Simulation summary

[binary-encounter-Bethe (BEB) theory on Hartree-Fock orbitals with an ωB97M-V threshold] gaseous Rh(MeCp)(C2H4), name: (ethylene)(methylcyclopentadienyl)rhodium (remark: not checked against measurements; Hartree-Fock's electronic state may differ from DFT's): ionization rate constant Kiz for Maxwellian electrons at Te = 2 eV = 1.4e-15 m³/s, ionization rate constant Kiz for Maxwellian electrons at Te = 3 eV = 7.6e-15 m³/s, ionization rate constant Kiz for Maxwellian electrons at Te = 5 eV = 3.9e-14 m³/s, ionization rate constant Kiz for Maxwellian electrons at Te = 10 eV = 1.8e-13 m³/s